crystal  space group  case  method  total energy per atom referenced to zero strain [meV atom⁻¹]  mean biaxial stress (tension positive) [GPa]
BaSi7P10  P1  +1.6% biaxial strain in the (001) plane, other dimensions held  DFT (PBEsol)  4.464  2.229